Task: estimate the r2SCAN on HSE06 geometries result for N on B's site in BN in F-43m (charge +1, spin 1/2, about C3v symmetry, nucleus: B with 4 N at 1.55 to 1.57 Å, 2.8 Å from the atom with the most spin, mean of 3 alike) (remark: in a test radical the isotropic part was over 25% off the all-electron value).
Answer: a_iso(¹¹B) 0.09 MHz and dipolar hyperfine coupling T of ¹¹B (A∥ = a_iso + 2T) 0.80 MHz